AlGa₂As₂Sb (#31), (100) face, slab thickness = 4.1 Å by DFT (PBEsol) -> average nearest-neighbour interatomic distance 2.447 Å, vertical distance between the film's topmost and bottommost nuclei 2.958 Å, minimum distance between any two atoms 2.404 Å
NbN (#109), (110) face, slab thickness = 17.5 Å by DFT (PBE) -> IP 2.89 eV
WMoS3Se (Pm), sheet, 1 layer by DFT-LDA (remark: doubtful) -> CBM depth below vacuum 4.47 eV
MoHfN₂ (#187) by DFT (PBE) (remark: without LO-TO splitting) -> highest-frequency Γ mode without LO–TO splitting 521 1/cm
CoNiCu (Imm2) by DFT (PBE) -> total magnetic moment per atom 0.79 μB/atom
Ba4Ge2Se4TeS3 (Pm) by r2SCAN meta-GGA (remark: doubtful) -> hole effective mass (harmonic mean over directions) 0.564 m_e
AlGaSc₂O₆ (#8) by r2SCAN meta-GGA -> a 11.79 Å, unit-cell edge length b 3.055 Å, lattice parameter c 6.360 Å
BiNaF₄ (#166) by PBEsol+D3(BJ) -> elastic stiffness constant C33 55.77 GPa, elastic stiffness constant C44 24.32 GPa